DFT (r2SCAN) run on PbFCl-type LaSeF, (001)-oriented surface finished: γ_surf = 0.5 J/m^2
r²SCAN+rVV10 run on rhombohedral BiSnZnAs [R3m], (02-21)-oriented surface (remark: perhaps lowered by a distortion) finished: γ_surf = 0.5 J/m^2
r²SCAN+rVV10 run on rhombohedral Sn₆ScTe₈ [R-3], (10-14)-oriented surface (remark: perhaps lowered by a distortion) finished: γ_surf = 0.2 J/m^2
DFT (r2SCAN) run on orthorhombic GaV₅C₂ [Immm], (121)-oriented surface finished: γ_surf = 2.7 J/m^2
DFT (r2SCAN) run on tetragonal AgBS₂ [I-42d], (110)-oriented surface finished: γ_surf = 0.2 J/m^2
DFT (r2SCAN) run on rhombohedral ordered Ga₀.₂Al₀.₈Sb [R3m], (11-23)-oriented surface finished: γ_surf = 0.7 J/m^2
DFT (r2SCAN) run on tetragonal HgK₂GeTe₄ [I-42m], (110)-oriented surface finished: γ_surf = 0.2 J/m^2
DFT (r2SCAN) run on monoclinic Ga₇Cu₈SbO₁₆ [C2/m], (120)-oriented surface finished: γ_surf = 0.5 J/m^2
DFT (r2SCAN) run on cubic PdRuNb₆ [Pm-3], (210)-oriented surface finished: γ_surf = 2.6 J/m^2
r²SCAN+rVV10 run on chalcopyrite AgGaSe2 [I-42d], (102) surface finished: γ_surf = 0.5 J/m^2
DFT (r2SCAN) run on HfZr5N3 [Cmmm], (170) surface finished: γ_surf = 2.2 J/m^2
DFT (r2SCAN) run on dolomite-type BaTiB₂O₆ [R-3], (10-14)-oriented surface finished: γ_surf = 0.6 J/m^2
DFT (r2SCAN) run on tetragonal ReNaO₄ [I4₁/a], (213)-oriented surface finished: γ_surf = 0.2 J/m^2
DFT (r2SCAN) run on hexagonal InPdHo [P-62m], (10-11)-oriented surface finished: γ_surf = 1.3 J/m^2
r²SCAN+rVV10 run on tetragonal BiSn₅La₈ [I-4], (130)-oriented surface finished: γ_surf = 1.1 J/m^2
DFT (r2SCAN) run on rhombohedral Nb₂Ba₃O₈ [R-3], (01-12)-oriented surface finished: γ_surf = 0.6 J/m^2
r²SCAN+rVV10 run on orthorhombic IrNi₂ [Immm], (031)-oriented surface finished: γ_surf = 2.5 J/m^2
DFT (r2SCAN) run on hexagonal Sn₃BaO₄ [P-62c], (21-30)-oriented surface finished: γ_surf = 0.4 J/m^2
DFT (r2SCAN) run on orthorhombic TlO₂H [Pmn2₁], (120)-oriented surface finished: γ_surf = 0.7 J/m^2
DFT (r2SCAN) run on tetragonal Ir₃Fe₁₃ [P4/mmm], (110)-oriented surface finished: γ_surf = 2.5 J/m^2
r²SCAN+rVV10 run on cubic Al₁₆Os₇Sc₆ [Fm-3m], (100)-oriented surface finished: γ_surf = 2.2 J/m^2
RPBE run on rhombohedral AgGeAsSe [R3m], (11-20)-oriented surface finished: γ_surf = 0.1 J/m^2
r²SCAN+rVV10 run on rhombohedral Bi₂Ca₃Te₆ [R-3m], (0001)-oriented surface finished: γ_surf = 0.1 J/m^2
DFT (r2SCAN) run on Ga15AlN16 [Im-3m], (100) surface finished: γ_surf = 1.1 J/m^2
DFT (r2SCAN) run on rhombohedral Bi₆O₈S [R-3], (0001)-oriented surface (remark: may be polar) finished: γ_surf = 0.6 J/m^2
DFT (r2SCAN) run on triclinic Sn₈Ge₁₅ReO₄₈ [P1], (-111)-oriented surface finished: γ_surf = 0.8 J/m^2
DFT (r2SCAN) run on hexagonal Co₄LaB [P6/mmm], (21-31)-oriented surface finished: γ_surf = 1.9 J/m^2
r²SCAN+rVV10 run on hexagonal ZnTi₂N [P6₃/mmc], (10-10)-oriented surface finished: γ_surf = 2.0 J/m^2
r²SCAN+rVV10 run on ZnHfN2 [P3m1], (20-21) surface finished: γ_surf = 2.0 J/m^2
r²SCAN+rVV10 run on In2ZrSe3 [P21/m], (001) surface finished: γ_surf = 0.3 J/m^2
DFT (r2SCAN) run on hexagonal Ga₆Pd₄Ca [P-6m2], (30-31)-oriented surface finished: γ_surf = 1.0 J/m^2
r²SCAN+rVV10 run on orthorhombic ZrY₂N [Immm], (015)-oriented surface finished: γ_surf = 1.5 J/m^2